Calculated properties

Within rev-vdW-DF2, an ordered monolayer of the phosphonic acid C12H11O3P (R-PO(OH)2 → RPO3H* + ½ H2, R = biphenyl-4-yl) on bare Ta(110) (3.72 molecules per nm², 2 per cell) (remark: this kind of calculation missed its lab check; such tilts were far too large) is found to have a mean chain tilt from the substrate normal of 34.5 °.
An ordered monolayer of the phosphonic acid C7H9O3P (R-PO(OH)2 → RPO3H* + ½ H2, R = benzyl) on clean Pt(111) (4.28 molecules per nm², 2 per cell) was studied in rev-vdW-DF2 (remark: this kind of calculation missed its lab check; such tilts were far too large), where its mean chain tilt from the substrate normal equals 50 °.
Within rev-vdW-DF2, an ordered monolayer of the amine C12H27N (R-NH2 → RNH2*, R = dodecyl) on bare WC(0001), ending in W (3.9 molecules per nm², 2 per cell) (remark: this kind of calculation missed its lab check; such tilts were far too large) is found to have a mean chain tilt from the substrate normal of 47 °.
An ordered monolayer of the aminosilane C22H49NSi (O-H* + R-SiMe2(NMe2) → O-SiMe2R* + HNMe2, R = octadecyl) on Si(111), with one OH on each top Si atom (2.23 molecules per nm², 2 per cell) was studied in rev-vdW-DF2 (remark: this kind of calculation missed its lab check; such tilts were far too large), where its mean chain tilt from the substrate normal equals 66 °.
Within rev-vdW-DF2, an ordered monolayer of the thiol C8H18S (R-SH → RS* + H*, R = octyl, H* on a surface anion) on clean β-Ga2O3 (010) surface (4.37 molecules per nm², 3 per cell) (remark: this kind of calculation missed its lab check; such tilts were far too large) is found to have a mean chain tilt from the substrate normal of 41.3 °.
An ordered monolayer of the alkyne C8H6 (R-C≡CH → RCC* + ½ H2, R = phenyl) on clean Al(111) (4.84 molecules per nm², 2 per cell) was studied in rev-vdW-DF2 (remark: this kind of calculation missed its lab check; such tilts were far too large), where its mean chain tilt from the substrate normal equals 7 °.
Within rev-vdW-DF2, an ordered monolayer of the carboxylic acid C19H38O2 (R-COOH → RCOO* + H*, R = octadecyl, H* on a surface anion) on clean hexagonal La2O3(0001) (3.74 molecules per nm², 2 per cell) (remark: this kind of calculation missed its lab check; such tilts were far too large; includes a rearrangement of the surface) is found to have a mean chain tilt from the substrate normal of 51 °.
Within rev-vdW-DF2, an ordered monolayer of the carboxylic acid C7H5F9O2 (R-COOH → RCOO* + ½ H2, R = 1H,1H,2H,2H-perfluorohexyl) on bare Rh(111) (3.22 molecules per nm², 2 per cell) (remark: this kind of calculation missed its lab check; such tilts were far too large) is found to have a mean chain tilt from the substrate normal of 42.5 °.
Within rev-vdW-DF2, an ordered monolayer of the carboxylic acid C12H24O3 (R-COOH → RCOO* + H*, R = 11-hydroxyundecyl, H* on a surface anion) on bare monoclinic HfO2(001) (2.53 molecules per nm², 2 per cell) (remark: this kind of calculation missed its lab check; such tilts were far too large; includes a rearrangement of the surface) is found to have a mean chain tilt from the substrate normal of 65.5 °.
An ordered monolayer of the sulfonic acid C8H18O3S (R-SO3H → RSO3* + H*, R = octyl, H* on a surface anion) on bare tetragonal SrTiO3(001), TiO2-ended (2.2 molecules per nm², 2 per cell) was studied in rev-vdW-DF2 (remark: this kind of calculation missed its lab check; such tilts were far too large), where its mean chain tilt from the substrate normal equals 68 °.
Within rev-vdW-DF2, an ordered monolayer of the carboxylic acid C5H10O2 (R-COOH → RCOO* + H*, R = butyl, H* on a surface anion) on adsorbate-free α-Al2O3(0001) (3.41 molecules per nm², 2 per cell) (remark: this kind of calculation missed its lab check; such tilts were far too large) is found to have a mean chain tilt from the substrate normal of 62 °.
Within rev-vdW-DF2, an ordered monolayer of the phosphonic acid C7H9O3P (R-PO(OH)2 → RPO3H* + H*, R = benzyl, H* on a surface anion) on pristine GaN(10-10) (4.06 molecules per nm², 2 per cell) (remark: this kind of calculation missed its lab check; such tilts were far too large; protons moved, so the layer isn't quite the equation's product) is found to have a mean chain tilt from the substrate normal of 35.5 °.
Within rev-vdW-DF2, an ordered monolayer of the phosphonic acid C8H19O3P (R-PO(OH)2 → RPO3H* + ½ H2, R = octyl) on pristine TiC(100) (4.29 molecules per nm², 2 per cell) (remark: this kind of calculation missed its lab check; such tilts were far too large) is found to have a mean chain tilt from the substrate normal of 43.5 °.
An ordered monolayer of the amine C8H19N (R-NH2 → RNH2*, R = octyl) on pristine AlN(10-10) (2.59 molecules per nm², 2 per cell) was studied in rev-vdW-DF2 (remark: this kind of calculation missed its lab check; such tilts were far too large; protons moved, so the layer isn't quite the equation's product), where its mean chain tilt from the substrate normal equals 64 °.
An ordered monolayer of the alcohol C4H10O (R-OH → RO* + ½ H2, R = butyl) on clean Ag(111) (5.56 molecules per nm², 2 per cell) was studied in rev-vdW-DF2 (remark: this kind of calculation missed its lab check; such tilts were far too large), where its mean chain tilt from the substrate normal equals 35.5 °.